Computed values

compound	space group	case	method	result
Mg2CdZn3O6	Cm	uniaxially strained by -2.25% along [001]	HSE06@PBE	calculated minimum direct band gap 2.834 eV
Hf3Sn	Fm-3m	-	DFT (r2SCAN)	mean atomic volume 21.3 Å^3/atom